Q: What does PBEsol on HSE06 geometries give for the point defect P_N in beta-Si3N4 (charge +1, spin 1/2, on the N site with 3 Si at a mean 1.73 Å, about C3h symmetry, nucleus: Si with 4 N at 1.73 to 1.76 Å, 3.38 Å from the atom with the most spin, mean of 6 alike) (remark: this charge is never the stable one; the isotropic part lacks core polarization)?
A: The isotropic part of the ²⁹Si hyperfine tensor is 2.77 MHz and the ²⁹Si anisotropic hyperfine parameter b (with A∥ = a + 2b) is -0.52 MHz.